DFT results

Calculations on Y₄Ca₃Ba₂O₁₁ (space group C2/m) with DFT (PBE) yield an E_f of -3.2 eV per atom. With r2SCAN meta-GGA, we obtain for K₄P₂O₇ (space group P6₃/mmc) an E_f of -2.4 eV per atom. Experiment gives K4P2O7 (phase not stated) a formation enthalpy of -3202 kJ/mol. Calculations on CsLuS2 (space group R-3m) with r2SCAN+rVV10 yield an E_f of -2.1 eV per atom. With r2SCAN+rVV10, we obtain for AuLa₂ (space group Pnma) an E_f of -0.6 eV per atom. With r2SCAN meta-GGA, we obtain for BeYO₂F (space group Cmcm) an E_f of -3.5 eV per atom. Calculations on LaSiSb (space group Cmcm) with r2SCAN+rVV10 yield an E_f of -0.8 eV per atom. Calculations on YNaSe₂ (space group R3̄m) with r2SCAN meta-GGA yield an E_f of -2.0 eV per atom. With DFT-LDA, we obtain for Ga₂Fe₃Ge₃ (space group P4̄n2) an E_f of -0.2 eV per atom.